Computed values

HSE06 gives MgCdSn2P4 (I-4) a computed minimum direct band gap of 1.67 eV and a computed fundamental gap including spin–orbit effects of 1.66 eV. r2SCAN+U gives Ca3Co2O7 (Cmc21) an E_form of -2.13 eV/atom. r2SCAN predicts that TbAl2Si2 (P-3m1) has a shear elastic modulus of 47 GPa and a tensile modulus of 118 GPa. r2SCAN gives Th4GeSb3 (P2/c) a K0 of 85 GPa. r2SCAN gives the Sr2Bi(110) surface (I4/mmm) (remark: perhaps lowered by a distortion) a specific surface energy of 0.44 J m⁻². r2SCAN predicts that the Y2CuGeBi(11-28) surface (P6_3/mmc) has a work function Φ of 3.90 eV. r2SCAN predicts that Hf2ZrN2 (R-3m) has a computed band gap of 0.00 eV. r2SCAN+U predicts that Sr2MnTiO5 (Ima2) has a K0 of 120 GPa. r2SCAN predicts that Zr2ON2 (C2/m) has a net magnetization of 0.00 Bohr magnetons per atom. r2SCAN gives Ra8HfZr7O24 (I4/mmm) a net magnetization of 0.00 Bohr magnetons per atom. HSE06 gives NaInCl4 (sodium tetrachloroindate) (Pbcn) a computed minimum direct band gap of 4.76 eV. r2SCAN gives TaCo2B2 (C2/m) an E_form of -0.40 eV/atom.